DFT results

At the RPBE level, Ga3AlB2AsSb5 in Cm (remark: doubtful: so small a gap may close between the k-points) shows a calculated energy band gap of 0.09 eV.